Simulation summary

Crystal & System & Functional & Remark & Result \\
\hline
Al/Co-terminated CoAl(110) with adsorbed Co(PF$_2$)(PF$_3$)$_2$ & - & r2SCAN+rVV10//rev-vdW-DF2 & the same calculation in rev-vdW-DF2 missed its lab check; the program warned about an electronic state; the slab's lower magnetic state isn't used & formation energy referenced to solid Co and gas-phase HF, PH$_3$ and H$_2$ -8.14 eV \\
solid Ga(Me)3 & molecular crystal, space group C2/c, 8 formula units per primitive cell & r2SCAN+rVV10//rev-vdW-DF2 & the same calculation in rev-vdW-DF2 missed its lab check on differences between like compounds & static energy of sublimation ΔE$_{sub}$, phonons and molecular vibrations excluded 61.1 kJ mol⁻¹; ΔH$_{sub}$(298 K) 53.4 kJ mol⁻¹ \\
clean Al-adatom AlN(000$\bar{1}$)-(2×2) surface & reaction In(CH3)3(g) → In(CH3)2* + CH3* (dissociative adsorption; In(CH3)2 goes to the N rest atom and CH3 to the Al adatom) at an adatom and the nearest rest atom (bare Al and bare N), 1.00 nm² cell & HSE06-D3(BJ)//r2SCAN+rVV10 & not checked against measurements & energy change from the separated reactants to the product, at the best site located -2.68 eV \\
amorphous In-Ga-O with In:Ga = 1:2 & O atom (bonded to 2 In and 1 Ga; 3.78 Å from the defect) at an O vacancy holding one H (charge +1; as H on metal; the missing O was bonded to 2 In and 1 Ga; nearest metals Ga at 1.9 Å, In at 2.2 Å, In at 2.4 Å, Ga at 3.0 Å and Ga at 3.4 Å) & r2SCAN & such values missed their lab check; a learned potential made the glass & ¹⁷O quadrupole coupling C_Q (eQV_zz/h) 4.28 MHz; quadrupolar asymmetry 0.45 \\
H-type MoS$_2$/WS$_2$ heterobilayer with AbA/BaB stacking (bottom/top) & sites lettered from the bottom, anions in capitals, strained to a common lattice, doped by two symmetric gates, carriers at 300 K, atoms held fixed & rev-vdW-DF2 & not checked against measurements; rough if the carriers fill a light pocket & E$_F$ − E$_V$ at p = 3×10¹³ cm⁻² -69 meV; E$_F$ − E$_V$ at p = 1×10¹³ cm⁻² -9 meV; E$_F$ − E$_V$ at p = 0.3×10¹³ cm⁻² 31 meV; E$_F$ − E$_{CBM}$ at an electron doping of 0.3×10¹³ cm⁻² -46 meV; E$_F$ − E$_{CBM}$ at an electron doping of 1×10¹³ cm⁻² -19 meV; E$_F$ − E$_{CBM}$ at an electron doping of 3×10¹³ cm⁻² -5 meV \\
amorphous Al2O3 with 7.2 OH per nm² & reaction [CH3O3S]* + MoCl5 → Cl* + [CH3O3S]MoCl4 at a full inhibitor layer of methanesulfonic acid (bound by MeSO3H + OH* → CH3SO3* + H2O; 3.6 per nm²), 1.11 nm² cell, gas at 10 Pa & transition-state theory on r2SCAN+rVV10 & not checked against measurements; from a constrained structure, not a true saddle; in the adsorbed product the ligand only bridges to the surface; one patch of a glass that a learned potential made; the slab has a lower form; the true top may be higher; with estimated vibrations & log10(k$_{rev}$/s⁻¹) at 400 °C 6.4 \\
amorphous Si$_{42}$C$_{10}$O$_{64}$ cell representing H-free SiOC with 9 at.% C & reaction Si-C + NH3 → Si-NH2 + H-C of one molecule with one Si-C bond, at one 1.89 Å bond picked as typical, with the attacked Si bonded to 3 O and 1 C, and the leaving C to 4 Si at angles of 107°, 114° and 117° to the bond, at the transition state & r2SCAN+rVV10 & the glass is a bond-switching model & q$_{Bader}$(attacked Si) 3.21 e; net Bader charge on the departing C -2.64 e; net atomic charge of the molecule's N from Bader analysis -1.56 e; transferred-H Bader charge 0.45 e \\
wurtzite AlN with 8.33% B on the cation sublattice & (0001) film at +2% biaxial strain, one quasi-random Al44B4N48 cell & r2SCAN & the same calculation in r2SCAN+rVV10 missed its lab check & ε$_∞$ perpendicular to c 4.32; ε$_∞$ parallel to c 4.45 \\
Ru(0001) surface with a 1/4 ML p(2×2) oxygen adlayer in hcp hollow sites & surface O atom (bonded to 3 Ru, and to Ga of the adsorbate; level with the adsorbate-free surface's top heavy atom) beside intact adsorbed GaMe3, coverage 0.99 per nm² & PBEsol ΔSCF on r2SCAN+rVV10 geometries & its lab check passed, but had no case like this; at best metastable, as a reacted form is lower & O 1s binding energy (referenced to the Fermi level, calibrated to one measured line) 530.71 eV \\
amorphous oxide with a metal composition of In:Ga:Zn = 2:1:1 & O atom (bonded to 2 In and 1 Ga; 1.67 Å from the defect) at interstitial H (charge -1; as a hydroxyl; nearest metals Ga at 2.5 Å, Ga at 2.6 Å, In at 2.7 Å, In at 2.7 Å and In at 2.8 Å) & HSE06 on r2SCAN geometries & such values missed their lab check; a learned potential made the glass; metals trap two of the electrons, and in HSE06 such forms are almost never as stable as charge +1; includes a lasting rearrangement of the glass & ¹⁷O quadrupole coupling C_Q (eQV_zz/h) 4.61 MHz \\
amorphous Ga-Zn-O with Ga:Zn = 5:1 & O atom (neighbours Ga at 1.85 Å (which has 4 O), Ga at 1.96 Å (4 O), Zn at 2.01 Å (4 O), Ga at 2.25 Å (5 O); 3.12 Å from the defect) at an O vacancy (charge +2; the missing O was bonded to 1 Ga and 2 Zn; nearest metals Ga at 2.3 Å, Zn at 2.9 Å, Ga at 2.9 Å, Zn at 2.9 Å and Ga at 3.3 Å) & HSE06 ΔSCF on r2SCAN geometries & not checked against measurements; a learned potential made the glass; without the cell's charged background, about 0.2 eV higher per unit of positive charge & O 1s XPS binding energy shift vs. the mean over O atoms in the defect-free film 0.79 eV \\
gas-phase dissociative ionization e⁻ + Cu(OtBu) → Cu + OtBu⁺ (rearranged) + 2 e⁻ & - & PBE0-D3(BJ)//ωB97X-D3(BJ) & not checked against measurements & 0 K thermochemical limit for the reaction 8.32 eV \\